With DFT-r2SCAN, we obtain for orthorhombic MgZn2Se3 [Cmc2_1] a mass density of 4.54 g/cm³, an energy above the convex hull of competing phases of 12 meV per atom and an E_coh of 3.09 eV/atom.
With DFT-r2SCAN, we obtain for MgSiO3 [Pnma] a shear modulus of elasticity of 77 GPa and an elastic modulus (E) of 201 GPa. Measurements on it find a shear modulus of 184.2 GPa (perovskite, 298 K, Voigt-Reuss-Hill average). Measurements on MgSiO3 (phase not stated) find a Young's modulus of 90 GPa (ceramic).
With r2SCAN+U, we obtain for rhombohedral Cu4OsNb3O12 [R-3] a bulk modulus B of 225 GPa.
Calculations on orthorhombic MgAgAs [Pnma] with r2SCAN+rVV10 yield a shear modulus of elasticity of 19 GPa and an elastic modulus (E) of 54 GPa.
With DFT-r2SCAN, we obtain for monoclinic SrRh2Se4 [P2_1/m] an average volume per atom of 24.2 Å³ per atom.
Calculations on Be4NiO5 [Pmn21] with r2SCAN+U yield an average volume per atom of 7.4 Å³ per atom.
Calculations on WO3 [P4mm] with DFT-r2SCAN yield a net magnetic moment μ of 0.00 μB/atom.
With r2SCAN+rVV10, we obtain for monoclinic AgSbO2(OH)2 [P2_1/c] a bulk modulus B of 89 GPa.
Calculations on tetragonal NaZnBi [P4/nmm] with r2SCAN+rVV10 yield an average volume per atom of 25.3 Å³ per atom.
With DFT-PBEsol, we obtain for orthorhombic CoNiPd4Si3 [Amm2] a bulk modulus B of 198 GPa.
With DFT-r2SCAN, we obtain for tetragonal Mg3O2 [P4/nmm] a calculated VBM–CBM gap of 0.00 eV.
Calculations on Ta3Si [Cmcm] with DFT-r2SCAN yield an enthalpy of formation of -0.30 eV/atom. Experiment gives Ta3Si (P42/n) a formation enthalpy of -154 kJ/mol (298 K).
Calculations on orthorhombic La2PdAg2Bi4 [Cmcm] with r2SCAN+rVV10 yield an average volume per atom of 26.4 Å³ per atom.
Calculations on tetragonal Ti9Mn9Al2 [P4_2/m] with DFT-PBEsol yield a mass density of 6.24 g/cm³, an energy above the convex hull of competing phases of 52 meV per atom and an electronic density of states at the Fermi level N(EF) of 0.95 per eV per atom.
With r2SCAN+U, we obtain for FeScRuO5 [P2/m] an enthalpy of formation of -2.18 eV/atom.
With r2SCAN, under hydrostatic pressure, we obtain for cubic Fe3Rh4In [Im-3m] a bulk modulus under hydrostatic pressure of 204 GPa.
Calculations on rhombohedral SrBiCdFeO6 [R3] with r2SCAN+U yield an enthalpy of formation of -1.73 eV/atom.
With r2SCAN+rVV10, we obtain for tetragonal CdSb2 [I4_1/amd] a net magnetic moment μ of 0.00 μB/atom.
With r2SCAN+U, we obtain for SrFe2O5 [C2/m] a largest site-resolved magnetic moment of 3.76 μB, a magnetisation μ0M of 0.12 T, a magnitude of the spin polarization at the Fermi level of 83 % and an E(lowest non-FM order) − E(FM) of -155 meV per magnetic atom.
With DFT-r2SCAN, we obtain for BaZrNbSe5 [P-6] a net magnetic moment μ of 0.12 μB/atom.
With DFT-r2SCAN, we obtain for RbFeSiO4 [P312] an enthalpy of formation of -2.38 eV/atom.
Calculations on YAlO3 [Pnma] with DFT-r2SCAN yield a net magnetic moment μ of 0.00 μB/atom.
With PBEsol+DMFT at 600 K with a fixed double counting, paramagnetic, we obtain for cubic ZrTiMn2 [Fm-3m] (double counting: fixed, bands: pbesol, kelvin: 600) a band gap of the paramagnetic state from DMFT of 0.0 eV, a DFT+DMFT mass enhancement factor of 2.00, a DMFT electronic specific heat coefficient per formula unit of 33.1 mJ/(mol K²), a largest long-lived local moment along one axis in paramagnetic DMFT of 1.19 μB and a largest instantaneous local magnetic moment along one axis from DMFT of 2.34 μB.
With DFT-r2SCAN, we obtain for HfRu3 [Pm-3m] a mass density of 13.25 g/cm³, an energy above the convex hull of competing phases of 235 meV per atom, an E_coh of 6.51 eV/atom and an electronic density of states at the Fermi level N(EF) of 0.99 per eV per atom.